Computed values

r2SCAN gives an O atom (bonded to 1 In, 1 Ga and 2 Zn; to 1 In, 2 Ga and 1 Zn without the defect; 3.66 Å from the defect) at interstitial H (charge -1; as a hydroxyl; nearest metals Ga at 2.4 Å, In at 2.5 Å, Zn at 2.6 Å, In at 2.6 Å and Ga at 3.5 Å) in melt-quenched amorphous InGaZnO₄ (quench rate 3 K/ps) (remark: not checked against measurements; a learned potential made the glass; metals trap two of the electrons, and in HSE06 such forms are almost never as stable as charge +1; includes a lasting rearrangement of the glass; without the cell's charged background, about 0.2 eV higher per unit of positive charge; with the core hole its sign may differ) an initial-state O 1s core-level binding energy shift relative to the O average in the defect-free film of 0.53 eV and a change in the atom's initial-state O 1s binding energy on introducing the defect of 0.73 eV.